Computed values

a-Al2O3 with a surface OH coverage of 7.2 per nm², reaction O-H* + GaMe3 → O-GaMe2* + CH4 (GaMe3 = trimethylgallium) at a full inhibitor layer of aniline (bound by aniline + OH* → C6H6N* + H2O; 4.5 per nm²), less one molecule per cell,, surface cell area 1.11 nm², p = 10 Pa
functional: transition-state theory on ωB97M-V//r2SCAN+rVV10
remark: not checked against measurements; one patch of a glass that a learned potential made; the slab has a lower form; with estimated vibrations
EA (Arrhenius) for volatile product desorption at 250 °C: 0.10 eV
common logarithm of k_des in s⁻¹ for the volatile product at 250 °C: 11.5

methylated amorphous SiO2 with 2.8 Si-CH3/nm² and 1.4 OH/nm² (model of SiOCH), reaction O-H* + Mo(NtBu)2(NMe2)2 → O-Mo(NtBu)2(NMe2)* + HNMe2 (Mo(NtBu)2(NMe2)2 = bis(tert-butylimido)bis(dimethylamido)molybdenum), surface cell area 1.45 nm², p = 10 Pa
functional: transition-state theory on HSE06-D3(BJ)//r2SCAN+rVV10
remark: not checked against measurements; one patch of a glass that a learned potential made; the slab may have a lower form
EA (Arrhenius) for volatile product desorption at 250 °C: 0.62 eV
common logarithm of k_des in s⁻¹ for the volatile product at 250 °C: 12.3

unpassivated a-HfO2 slab without adsorbates, reaction [C4H9S]* + MoO2Cl2 → Cl* + [C4H9S]MoO2Cl at a full inhibitor layer of butanethiol (bound by BuSH → C4H9S* + H*; 0.8 per nm²), surface cell area 1.19 nm², p = 10 Pa
functional: transition-state theory on r2SCAN+rVV10
remark: not checked against measurements; in the adsorbed product the ligand only bridges to the surface; one patch of a glass that a learned potential made; with estimated vibrations
EA (Arrhenius) for volatile product desorption at 400 °C: 1.52 eV
lg(A/s⁻¹), desorption of the gaseous product, T = 400 °C: 20.3
common logarithm of k_des in s⁻¹ for the volatile product at 400 °C: 8.9

OH- and NH-terminated β-Si3N4(0001) (6.0 OH/nm², 6.0 NH/nm²), reaction O-H* + Ru(EtCp)(NC4H4) → O-Ru(EtCp)* + pyrrole (Ru(EtCp)(NC4H4) = (ethylcyclopentadienyl)(pyrrolyl)ruthenium), surface cell area 1.50 nm², p = 10 Pa
functional: transition-state theory on optB88-vdW//r2SCAN+rVV10
remark: not checked against measurements; the slab has a lower form
EA (Arrhenius) for volatile product desorption at 250 °C: 1.01 eV
common logarithm of k_des in s⁻¹ for the volatile product at 250 °C: 7.9